Computed values

## magnesium nickel cobalt oxide MgNiCo3O8 (space group R3m)
r2SCAN+U results
energy of formation: -1.31 eV per atom

## β-NaFeO2-type zinc germanium nitride
r²SCAN results
energy of formation: -0.34 eV per atom

## Mn2Co4SnSb (space group P4/mmm)
r²SCAN results
energy of formation: -0.16 eV per atom

## KAgC2O5 (space group P21)
r2SCANh results
energy of formation: -1.36 eV per atom